Calculated properties

Calculations on ZnAu4Mg3 (space group P4/mmm) with r2SCAN yield a spin polarisation of the current, negative for the minority spin of 0.00 %, a lowest plasma frequency of any direction of 7.18 eV, a highest plasma frequency of any direction of 8.29 eV, a resistivity times mean free path of 10.3 10⁻¹⁶ Ω m², a resistivity times mean free path, along the best axis of 9.5 10⁻¹⁶ Ω m² and a resistivity times mean free path, along the worst axis of 12.5 10⁻¹⁶ Ω m².

With r2SCAN, we obtain for Ta3RuSe8 (space group Imm2) a spin polarisation of the current, negative for the minority spin of 0.00 %, a lowest plasma frequency of any direction of 0.44 eV, a highest plasma frequency in r2SCAN of 2.71 eV, a resistivity times mean free path of 31.6 10⁻¹⁶ Ω m², a resistivity times mean free path, along the best axis of 18.7 10⁻¹⁶ Ω m² and a resistivity times mean free path, along the worst axis of 677.5 10⁻¹⁶ Ω m².

With r2SCAN, we obtain for AlZn2Ag (space group R-3m) a spin polarisation of the current, negative for the minority spin of 0.00 %, a lowest plasma frequency of any direction of 7.50 eV, a highest plasma frequency of any direction of 8.53 eV, a resistivity times mean free path of 9.2 10⁻¹⁶ Ω m², a resistivity times mean free path, along the best axis of 8.4 10⁻¹⁶ Ω m² and a resistivity times mean free path, along the worst axis of 11.3 10⁻¹⁶ Ω m².

Calculations on Zn3Au4Mg (space group R3) with r2SCAN yield a spin polarisation of the current, negative for the minority spin of 0.00 %, a lowest plasma frequency of any direction of 6.30 eV, a highest plasma frequency of any direction of 6.30 eV, a resistivity times mean free path of 12.7 10⁻¹⁶ Ω m², a resistivity times mean free path, along the best axis of 12.6 10⁻¹⁶ Ω m² and a resistivity times mean free path, along the worst axis of 12.9 10⁻¹⁶ Ω m².

Calculations on TiZr (space group Amm2) with r2SCAN yield a spin polarisation of the current, negative for the minority spin of 0.00 %, a lowest plasma frequency of any direction of 2.08 eV, a highest plasma frequency of any direction of 2.47 eV, a resistivity times mean free path of 23.0 10⁻¹⁶ Ω m², a resistivity times mean free path, along the best axis of 19.8 10⁻¹⁶ Ω m² and a resistivity times mean free path, along the worst axis of 28.1 10⁻¹⁶ Ω m².

Calculations on AgTe4 (space group R-3m) with r2SCAN yield a spin polarisation of the current, negative for the minority spin of 0.00 %, a lowest plasma frequency of any direction of 6.07 eV, a highest plasma frequency of any direction of 7.14 eV, a resistivity times mean free path of 11.6 10⁻¹⁶ Ω m², a resistivity times mean free path, along the best axis of 9.8 10⁻¹⁶ Ω m² and a resistivity times mean free path, along the worst axis of 12.8 10⁻¹⁶ Ω m².

Calculations on CoVSb (space group F-43m) with r2SCAN yield a spin polarisation of the current, negative for the minority spin of 100 %, a lowest plasma frequency of any direction of 1.90 eV, a highest plasma frequency of any direction of 1.90 eV, a resistivity times mean free path of 22.5 10⁻¹⁶ Ω m², a resistivity times mean free path, along the best axis of 22.5 10⁻¹⁶ Ω m² and a resistivity times mean free path, along the worst axis of 22.5 10⁻¹⁶ Ω m².

With r2SCAN, we obtain for GaNi (space group P6/mmm) a spin polarisation of the current, negative for the minority spin of 0.00 %, a lowest plasma frequency of any direction of 3.10 eV, a highest plasma frequency of any direction of 8.67 eV, a resistivity times mean free path of 11.7 10⁻¹⁶ Ω m², a resistivity times mean free path, along the best axis of 5.2 10⁻¹⁶ Ω m² and a resistivity times mean free path, along the worst axis of 30.8 10⁻¹⁶ Ω m².

Calculations on BiCo2Y5 (space group I4/mcm) with PBEsol yield a spin polarisation of the current, negative for the minority spin of 0.00 %.

With r2SCAN, we obtain for rock-salt ScBi (space group Fm-3m) a spin polarisation of the current, negative for the minority spin of 0.00 %, a lowest plasma frequency of any direction of 2.49 eV, a highest plasma frequency of any direction of 2.49 eV, a resistivity times mean free path of 53.4 10⁻¹⁶ Ω m², a resistivity times mean free path, along the best axis of 53.4 10⁻¹⁶ Ω m² and a resistivity times mean free path, along the worst axis of 53.4 10⁻¹⁶ Ω m².

Calculations on SnF3 (space group R-3c) with r2SCAN+rVV10 yield a spin polarisation of the current, negative for the minority spin of 0.00 %, a root-mean-square Fermi velocity of 7.54 10⁵ m/s, a lowest plasma frequency of any direction of 3.56 eV, a resistivity times mean free path of 30.6 10⁻¹⁶ Ω m², a resistivity times mean free path, along the best axis of 30.6 10⁻¹⁶ Ω m² and a resistivity times mean free path, along the worst axis of 30.6 10⁻¹⁶ Ω m².

Calculations on Th2Te3 (space group Pnma) with r2SCAN+rVV10 yield a spin polarisation of the current, negative for the minority spin of 0.00 %, a root-mean-square Fermi velocity of 1.82 10⁵ m/s, a lowest plasma frequency of any direction of 0.93 eV, a resistivity times mean free path of 74.2 10⁻¹⁶ Ω m², a resistivity times mean free path, along the best axis of 46.9 10⁻¹⁶ Ω m² and a resistivity times mean free path, along the worst axis of 127.0 10⁻¹⁶ Ω m².

Calculations on Y2CaS3 (space group P6_3/mmc) with r2SCAN yield a spin polarisation of the current, negative for the minority spin of 0.00 %, a lowest plasma frequency of any direction of 3.56 eV, a highest plasma frequency of any direction of 3.77 eV, a resistivity times mean free path of 24.8 10⁻¹⁶ Ω m², a resistivity times mean free path, along the best axis of 22.2 10⁻¹⁶ Ω m² and a resistivity times mean free path, along the worst axis of 26.3 10⁻¹⁶ Ω m².

Calculations on Ag2Hg (space group Immm) with r2SCAN+rVV10 yield a spin polarisation of the current, negative for the minority spin of 0.00 %, a root-mean-square Fermi velocity of 14.14 10⁵ m/s, a lowest plasma frequency of any direction of 8.60 eV, a resistivity times mean free path of 9.0 10⁻¹⁶ Ω m², a resistivity times mean free path, along the best axis of 8.4 10⁻¹⁶ Ω m² and a resistivity times mean free path, along the worst axis of 9.6 10⁻¹⁶ Ω m².

With r2SCAN, we obtain for Cu2Ge2AsP3 (space group Pmn2_1) a spin polarisation of the current, negative for the minority spin of 0.00 %, a lowest plasma frequency of any direction of 3.23 eV, a highest plasma frequency of any direction of 4.45 eV, a resistivity times mean free path of 20.9 10⁻¹⁶ Ω m², a resistivity times mean free path, along the best axis of 14.4 10⁻¹⁶ Ω m² and a resistivity times mean free path, along the worst axis of 28.0 10⁻¹⁶ Ω m².

With r2SCAN+rVV10, we obtain for TaMgBa2O6 (space group Fm-3m) a spin polarisation of the current, negative for the minority spin of -100 %, a root-mean-square Fermi velocity of 1.92 10⁵ m/s, a lowest plasma frequency of any direction of 1.84 eV, a resistivity times mean free path of 28.7 10⁻¹⁶ Ω m², a resistivity times mean free path, along the best axis of 28.7 10⁻¹⁶ Ω m² and a resistivity times mean free path, along the worst axis of 28.7 10⁻¹⁶ Ω m².

With r2SCAN, we obtain for NbTa2B2 (space group P4/mbm) a spin polarisation of the current, negative for the minority spin of 0.00 %, a lowest plasma frequency of any direction of 4.32 eV, a highest plasma frequency of any direction of 5.39 eV, a resistivity times mean free path of 15.3 10⁻¹⁶ Ω m², a resistivity times mean free path, along the best axis of 12.0 10⁻¹⁶ Ω m² and a resistivity times mean free path, along the worst axis of 17.8 10⁻¹⁶ Ω m².

Calculations on SbO2 (space group R32) with r2SCAN+rVV10 yield a spin polarisation of the current, negative for the minority spin of 0.00 %, a root-mean-square Fermi velocity of 4.37 10⁵ m/s, a lowest plasma frequency of any direction of 1.98 eV, a resistivity times mean free path of 56.5 10⁻¹⁶ Ω m², a resistivity times mean free path, along the best axis of 54.5 10⁻¹⁶ Ω m² and a resistivity times mean free path, along the worst axis of 61.1 10⁻¹⁶ Ω m².

With r2SCAN, we obtain for Au5Si3 (space group C2) a spin polarisation of the current, negative for the minority spin of 0.00 %, a lowest plasma frequency of any direction of 1.75 eV, a highest plasma frequency of any direction of 3.45 eV, a resistivity times mean free path of 32.1 10⁻¹⁶ Ω m², a resistivity times mean free path, along the best axis of 20.8 10⁻¹⁶ Ω m² and a resistivity times mean free path, along the worst axis of 69.8 10⁻¹⁶ Ω m².

With r2SCAN+rVV10, we obtain for YTiSi (space group P4/nmm) a spin polarisation of the current, negative for the minority spin of -11 %, a root-mean-square Fermi velocity of 4.04 10⁵ m/s, a lowest plasma frequency of any direction of 1.83 eV, a resistivity times mean free path of 25.3 10⁻¹⁶ Ω m², a resistivity times mean free path, along the best axis of 19.8 10⁻¹⁶ Ω m² and a resistivity times mean free path, along the worst axis of 56.1 10⁻¹⁶ Ω m².

Calculations on Nb2Hf2Ba3KO12 (space group P-4m2) with r2SCAN+rVV10 yield a spin polarisation of the current, negative for the minority spin of 0.00 %, a root-mean-square Fermi velocity of 4.14 10⁵ m/s, a lowest plasma frequency of any direction of 2.50 eV, a resistivity times mean free path of 32.2 10⁻¹⁶ Ω m², a resistivity times mean free path, along the best axis of 32.2 10⁻¹⁶ Ω m² and a resistivity times mean free path, along the worst axis of 32.3 10⁻¹⁶ Ω m².

With r2SCAN, we obtain for Ga2AuLi (space group Fm-3m) a spin polarisation of the current, negative for the minority spin of 0.00 %, a lowest plasma frequency of any direction of 7.34 eV, a highest plasma frequency of any direction of 7.34 eV, a resistivity times mean free path of 11.3 10⁻¹⁶ Ω m², a resistivity times mean free path, along the best axis of 11.3 10⁻¹⁶ Ω m² and a resistivity times mean free path, along the worst axis of 11.3 10⁻¹⁶ Ω m².

With r2SCAN, we obtain for AlS2 (space group P-3m1) a spin polarisation of the current, negative for the minority spin of 0.00 %, a lowest plasma frequency of any direction of 3.92 eV, a highest plasma frequency of any direction of 6.28 eV, a resistivity times mean free path of 11.4 10⁻¹⁶ Ω m², a resistivity times mean free path, along the best axis of 7.3 10⁻¹⁶ Ω m² and a resistivity times mean free path, along the worst axis of 16.0 10⁻¹⁶ Ω m².

With r2SCAN, we obtain for Ni3Pa2Pr (space group Cmcm) a spin polarisation of the current, negative for the minority spin of 0.00 %, a lowest plasma frequency of any direction of 2.67 eV, a highest plasma frequency of any direction of 3.04 eV, a resistivity times mean free path of 15.6 10⁻¹⁶ Ω m², a resistivity times mean free path, along the best axis of 13.8 10⁻¹⁶ Ω m² and a resistivity times mean free path, along the worst axis of 18.6 10⁻¹⁶ Ω m².